Compound & Symmetry & Theory & Result & experiment \\
\hline
K$_2$Fe$_3$O$_2$F$_7$ & C2 & r2SCAN+U & density 3.67 g/cm³; energy above competing phases 63 meV/atom & - \\
TaNi & Pm$\bar{3}$m & r2SCAN & shear modulus 33 GPa; Young's modulus 94 GPa & - \\
U$_2$SeS & R$\bar{3}$m & r2SCAN & theoretical band gap 0.00 eV & - \\
CsNaSnSeS & Pnma & r2SCAN+rVV10 & energy of formation -1.07 eV per atom & - \\
H$_2$BrClO$_5$ & Cm & r2SCAN+D4 & energy of formation -0.04 eV per atom & - \\
C15 NpFe$_2$ & - & r2SCAN & density 12.27 g/cm³; energy above competing phases 16 meV/atom; cohesive energy 4.55 eV/atom; states at Fermi level 1.40 per eV per atom & - \\
ZrS2Br2 & C2/m & r2SCAN+rVV10 & volume 26.3 Å³ per atom & - \\
CsErCdTe$_3$ & Cmcm & PBE & energy of formation -1.08 eV per atom & - \\
GaSe3S3Br3 & P-1 & r2SCAN+D4 & volume 30.5 Å³ per atom & - \\
TiCl3 & P63/mcm & PBE & density 2.04 g/cm³; energy above competing phases -51 meV/atom; cohesive energy 4.07 eV/atom & TiCl3 (hexagonal): density 2.64 g/cm³ (298 K); TiCl3 (phase not stated): cohesive energy 3.93 eV per atom (heats of formation) \\
LaAuO$_2$ & Pmmn & HSE06 & theoretical least direct gap 2.84 eV & - \\
MoMn$_4$B$_5$ & Cmcm & r2SCAN & net moment 0.95 μB per atom & - \\
Tl$_2$Zr(BO$_3$)$_2$ & P6$_3$ & r2SCAN+rVV10 & density 6.19 g/cm³; energy above competing phases 11 meV/atom; cohesive energy 6.14 eV/atom & - \\
LiAgFeF$_6$ & C2/c & r2SCAN & net moment 0.00 μB per atom & - \\
LuBiCl$_6$ & P2$_1$/m & r2SCAN+D4 & density 4.98 g/cm³ & - \\
U$_2$AsP & C2/c & r2SCAN+rVV10 & density 10.20 g/cm³; energy above competing phases 14 meV/atom; cohesive energy 5.86 eV/atom; states at Fermi level 0.34 per eV per atom & - \\